First-principles data

Formula; Symmetry; Functional; Bulk modulus [GPa]
La5Mg24; I-43m; r²SCAN; 35
YAuBi2; P4/nmm; r2SCAN+rVV10; 73